Within LDA, SrTiO3 with the perovskite structure ((111) film clamped to the lattice of SrMoO3, space group P1, pseudocubic axes a ≤ b ≤ c, single domain at 0 K and fixed strain) (remark: the same calculation in r2SCAN+rVV10 missed its lab check; a very soft mode makes the permittivity uncertain normal to the film; functionals disagree over twofold along one direction; functionals give different space groups; the cell is polar, so this may be a frozen ferroelectric's response; omits the quantum motion that keeps real SrTiO3 non-polar) is found to have a mean static permittivity of 520, a static permittivity normal to the film of 366, a static permittivity along a of 249, a static permittivity along b of 920 and a static permittivity along c of 382.

Within r2SCAN, ZrO2 in the tetragonal P42/nmc structure with Co replacing 6.25% of the cations, charge-balanced by vacancies on 3.12% of the O sites (cell and ions relaxed to zero stress, single Zr30Co2O62 SQS cell) (remark: the same calculation in r2SCAN+rVV10 missed its lab check) is found to have a mean static permittivity (at fixed strain) of 43.5, a lowest principal static permittivity (at fixed strain) of 20.4, a middle principal static permittivity (at fixed strain) of 49.8 and a highest principal static permittivity (at fixed strain) of 60.3.

Within r2SCAN+rVV10, polar orthorhombic (Pca21) HfO2 with Y on 12.5% of the cation sites and compensating vacancies on 3.12% of the O sites, with the dopants filling adjacent cation planes in turn, normal to the polar phase's a axis (stress-free, Hf28Y4O62 cell) is found to have a mean static permittivity (at fixed strain) of 22.3, a static permittivity along the long axis a (at fixed strain) of 19.0, a static permittivity along b (at fixed strain) of 22.4 and a static permittivity along the polar axis c (at fixed strain) of 25.3.

monoclinic (P21/c) HfO2 with Ce on 6.25% of the cation sites (clamped to the polar phase's (001) plane at 0% biaxial strain, in its own lowest orientation, one quasi-random Hf30Ce2O64 cell) was studied in PBEsol (remark: not checked against measurements), where its mean static permittivity (at fixed strain) equals 19.2, its static permittivity normal to the film (at fixed strain, with its long axis along the film's normal and its twofold axis in the film's plane) equals 16.2, its mean optical permittivity equals 5.14, its lowest principal static permittivity (at fixed strain) equals 15.9, its middle principal static permittivity (at fixed strain) equals 20.3 and its highest principal static permittivity (at fixed strain) equals 21.3.

Ba-doped polar orthorhombic ZrO2 (Pca2₁) with Ba on 3.12% of cation sites and charge-compensating vacancies on 1.56% of O sites ((001) film, biaxial strain ε = +2%, one quasi-random cation arrangement in a Zr31BaO63 cell) was studied in r2SCAN (remark: not checked against measurements), where its mean static permittivity (at fixed strain) equals 29.4, its static permittivity normal to the film (at fixed strain) equals 31.4, its mean optical permittivity equals 4.97, its static permittivity along the long axis a (at fixed strain) equals 23.5, its static permittivity along b (at fixed strain) equals 33.2 and its static permittivity along the polar axis c (at fixed strain) equals 31.4.

polar orthorhombic (Pca21) Hf0.5Zr0.5O2 with Ca on 6.25% of the cation sites and compensating vacancies on 3.12% of the O sites ((001) film at 0% biaxial strain, one quasi-random Hf15Zr15Ca2O62 cell) was studied in PBEsol (remark: not checked against measurements), where its mean static permittivity (at fixed strain) equals 24.0, its static permittivity normal to the film (at fixed strain) equals 25.9, its mean optical permittivity equals 5.17, its static permittivity along the long axis a (at fixed strain) equals 21.1, its static permittivity along b (at fixed strain) equals 24.9 and its static permittivity along the polar axis c (at fixed strain) equals 25.9.

Within r2SCAN+rVV10, titanium-doped tetragonal-phase ZrO2 (P42/nmc), doping level 12.5% of cation sites (ε_xx = ε_yy = -2% referred to the polar phase's (001) plane, this phase's own lowest-energy orientation, one SQS realization, Zr28Ti4O64) (remark: this method missed its lab check) is found to have a mean static permittivity (at fixed strain) of 45.6, a static permittivity normal to the film (at fixed strain, with its fourfold axis in the film's plane) of 66.2, a lowest principal static permittivity (at fixed strain) of 19.2, a middle principal static permittivity (at fixed strain) of 49.8 and a highest principal static permittivity (at fixed strain) of 67.7.

Within LDA, (Y, F) co-doped anatase TiO2 (1 Y_Ti + 1 F_O in 8 f.u.) (single-domain Cm phase, lowest-energy configuration sampled, clamped at its stress-free lattice, 0 K, parent anatase axes ordered a ≤ b) (remark: the same calculation in r2SCAN+rVV10 missed its lab check; functionals disagree over twofold along one direction; functionals give different space groups; the cell is polar, so this may be a frozen ferroelectric's response) is found to have a mean static permittivity of 48.3, a static permittivity along a of 35.5, a static permittivity along b of 86.2 and a static permittivity along c of 23.1.

monoclinic (P21/c) HfO2 with La on 6.25% of the cation sites and compensating vacancies on 1.56% of the O sites (clamped to the polar phase's (001) plane at -3% biaxial strain, in its own lowest orientation, one quasi-random Hf30La2O63 cell) was studied in r2SCAN (remark: not checked against measurements), where its mean static permittivity (at fixed strain) equals 17.6, its static permittivity normal to the film (at fixed strain, with its long axis along the film's normal and its twofold axis in the film's plane) equals 15.7, its mean optical permittivity equals 4.60, its lowest principal static permittivity (at fixed strain) equals 15.4, its middle principal static permittivity (at fixed strain) equals 18.3 and its highest principal static permittivity (at fixed strain) equals 19.3.

the rutile modification of TiO2 ((110) film clamped to the lattice of RhO2, space group Cmm2, the ideal rutile cell's axes a ≤ b, single domain at 0 K and fixed strain) was studied in PBEsol (remark: the same calculation in r2SCAN+rVV10 missed its lab check; the cell is polar, so this may be a frozen ferroelectric's response; undoped rutile TiO2 comes out much too soft), where its mean static permittivity equals 113, its static permittivity normal to the film equals 172, its static permittivity along a equals 128, its static permittivity along b equals 128 and its static permittivity along c equals 85.1.

Gd-doped polar orthorhombic HfO2 (Pca2₁) with Gd on 6.25% of cation sites and charge-compensating vacancies on 1.56% of O sites ((111) film, biaxial strain ε = +2%, one quasi-random cation arrangement in a Hf30Gd2O63 cell) was studied in LDA (remark: not checked against measurements), where its mean static permittivity (at fixed strain) equals 24.2, its static permittivity normal to the film (at fixed strain) equals 23.0, its mean optical permittivity equals 5.09, its static permittivity along the long axis a (at fixed strain) equals 20.6, its static permittivity along b (at fixed strain) equals 25.9 and its static permittivity along the polar axis c (at fixed strain) equals 26.3.

monoclinic P21/c ZrO2 with 12.5% cation-site Y doping and 3.12% of O sites vacant for charge compensation (cell and ions relaxed to zero stress, single Zr28Y4O62 SQS cell) was studied in r2SCAN+rVV10, where its mean static permittivity (at fixed strain) equals 19.3, its mean optical permittivity equals 4.70, its lowest principal static permittivity (at fixed strain) equals 16.6, its middle principal static permittivity (at fixed strain) equals 19.8 and its highest principal static permittivity (at fixed strain) equals 21.5.

vacancy-compensated P42/nmc ZrO2 with 6.25 cation% Sr and 3.12% of the O sites empty (dopants filling adjacent cation layers in sequence, layer normal along c of the polar phase) (Zr30Sr2O62 supercell, zero stress) was studied in HSE06 (remark: the same calculation in r2SCAN+rVV10 missed its lab check; the tetragonal cell is distorted, and is tetragonal only on average), where its mean static permittivity (at fixed strain) equals 31.9, its lowest principal static permittivity (at fixed strain) equals 27.8, its middle principal static permittivity (at fixed strain) equals 32.0 and its highest principal static permittivity (at fixed strain) equals 35.8.

monoclinic P21/c HfO2 with 12.5% cation-site Al doping and 3.12% of O sites vacant for charge compensation (ε_xx = ε_yy = -2% referred to the polar phase's (001) plane, this phase's own lowest-energy orientation, one SQS realization, Hf28Al4O62) was studied in LDA (remark: not checked against measurements), where its mean static permittivity (at fixed strain) equals 16.8, its static permittivity normal to the film (at fixed strain, with its long axis along the film's normal and its twofold axis in the film's plane) equals 14.3, its mean optical permittivity equals 4.85, its lowest principal static permittivity (at fixed strain) equals 14.1, its middle principal static permittivity (at fixed strain) equals 17.3 and its highest principal static permittivity (at fixed strain) equals 18.9.

Within PBEsol, tetragonal (P42/nmc) ZrO2 with Sr on 3.12% of the cation sites and compensating vacancies on 1.56% of the O sites (clamped to the polar phase's (111) plane at +2% biaxial strain, in its own lowest orientation, one quasi-random Zr31SrO63 cell) (remark: the same calculation in r2SCAN+rVV10 missed its lab check; the tetragonal cell is distorted, and is tetragonal only on average) is found to have a mean static permittivity (at fixed strain) of 31.5, a static permittivity normal to the film (at fixed strain, with its fourfold axis at about 55° to the film's normal) of 28.4, a lowest principal static permittivity (at fixed strain) of 23.4, a middle principal static permittivity (at fixed strain) of 33.1 and a highest principal static permittivity (at fixed strain) of 38.0.

Within LDA, P21/c monoclinic HfO2 doped with Zr on 25% of cation sites, dopants filling adjacent cation planes in turn, planes normal to b of the polar phase (Hf24Zr8O64 supercell, zero stress) is found to have a mean static permittivity (at fixed strain) of 18.0, a lowest principal static permittivity (at fixed strain) of 14.6, a middle principal static permittivity (at fixed strain) of 18.6 and a highest principal static permittivity (at fixed strain) of 20.6.